Computed values

crystal	space group	system	theory	true tensile stress (at 13.4% tensile strain) [GPa]	true tensile stress (at 15% tensile strain) [GPa]	true tensile stress (at 17.5% tensile strain) [GPa]
GaN	P6$_3$mc, no. 186	B4 structure, tensile axis ∥ [0001], uniaxial stress state	r²SCAN	34.6	33.5	27.3